Simulation summary

With HSE06, we obtain for YNi<sub>3</sub>Cu<sub>2</sub> (P6/mmm) a volume of 13.9 Å³ per atom.
Calculations on Na2LiRhCl6 (R3) (-0.8% uniaxial strain along [0001]) with r²SCAN+rVV10+SOC yield a volume of 22.7 Å³ per atom.
Calculations on CsRbBr<sub>2</sub> (P-3m1) (2 + 2 superlattice) with WC yield a volume of 43.3 Å³ per atom.
With MACE-MPA-0 (machine-learned potential), we obtain for La<sub>2</sub>Co<sub>2</sub>SnSi (P4mm) a volume of 21.8 Å³ per atom.
With LDA, we obtain for Zn<sub>2</sub>Sn<sub>2</sub>AsBiSb<sub>2</sub> (C2) a volume of 29.4 Å³ per atom.
With SevenNet-l3i5 (machine-learned potential), we obtain for MgTiIrGa (F-43m) (-1% uniaxial strain along [111]) a volume of 14.9 Å³ per atom.
Calculations on YSc<sub>2</sub>In<sub>3</sub>Se<sub>6</sub> (C2/m) with PBEsol yield a volume of 25.2 Å³ per atom.
Calculations on Ra<sub>3</sub>SrO<sub>4</sub> (Cmmm) with optB86b-vdW yield a volume of 21.7 Å³ per atom.
With r²SCAN, we obtain for ZnIn2SnAs4 (I-42m) a volume of 26.9 Å³ per atom.
With LDA, we obtain for BaMg<sub>2</sub>P<sub>2</sub> (P-3m1) a volume of 24.2 Å³ per atom.
Calculations on CdC<sub>2</sub>N<sub>2</sub>Se<sub>2</sub> (C2/c) with PBEsol yield a volume of 20.2 Å³ per atom.
Calculations on RbKAuBi (P21/m) with rev-vdW-DF2 yield a volume of 36.7 Å³ per atom.